Computed values

Pd6AuIn5 (Immm) | vdW-DF2 (remark: doubtful: it includes the strain energy of another functional's geometry) | ΔHf -0.20 eV atom⁻¹
PtRhGe₂ (Pmn2₁), (010)-oriented surface, thickness t = 11.1 Å | PET-OMat-S (machine-learned potential) | γ_surf 1.62 J/m^2
ScAu5 (C2/m) | HSE06 | calculated band gap Eg 0.00 eV
MoW₂ZrN₂ (P4mm), boron incorporated on the nitrogen sublattice (next to 1 Mo and 5 W), x_B = 12.5% | r2SCAN | lattice constant a 3.040 angstrom | lattice parameter c 8.451 angstrom | average nearest-neighbor distance at the 6-coordinate dopant site 2.156 angstrom | change in average atomic volume 0.895 %